HSE06 gives Y_Al-Zn_Al in w-aluminium nitride (charge 0, spin 1/2, about Cs symmetry, nucleus: N with 4 Al at 1.85 to 1.91 Å, 2.85 Å from the atom with the most spin, mean of 2 alike) an isotropic part of the nitrogen-14 hyperfine tensor of 0.80 MHz, a dipolar hyperfine coupling T of ¹⁴N (A∥ = A_iso + 2T) of 1.45 MHz, a ¹⁴N nuclear quadrupole coupling constant of -0.33 MHz, an EFG asymmetry parameter η of 0.46, an atomic spin population (Voronoi partitioning) of 0.023 electrons and a l = 0 projected spin population in the atom's PAW sphere of 0.001 electrons.

rev-vdW-DF2 predicts that SiH2I2* → SiH2I* + I* on NbSi2(10-12), Si-terminated, 3.9 N(CH3)2 nm⁻² precoverage (supercell area of 1.53 nm²) (remark: this method missed its lab check on clean surfaces' barriers; the layer rearranges into a higher form than its reference, and a lower one may exist; any barrier to entering the layer is left out; only an estimate, as no saddle converged) has an ETS relative to the gas-phase reactant of 0.35 eV.

r2SCAN predicts that the recoil ejection of H from the surface of (110)-oriented tungsten with 14.2 × 10¹⁴ hydrogen atoms/cm² added to its bare surface (outermost surface H, 3-fold coordinated to W, kicked straight out along the normal, lateral cell area 0.85 nm², 0 K) has a mean d_H-W to the surface prior to the kick of 1.99 angstrom, a Bader charge on the kicked H atom before the kick of -0.41 e and an average net atomic charge (Bader) per W atom bonded to it before the recoil is applied of 0.35 e.

RPBE//r²SCAN+rVV10 gives the etch step CF4(g) → CF3 (on 1 Au) + F (on 3 Au) (CF4 breaking its C-F bond) on pristine Au(111) surface (1.16 nm² supercell) (remark: not checked against measurements) an E_ads before reaction (negative = bound) of 0.17 eV and a ΔE from the separated reactants to the product of 2.15 eV.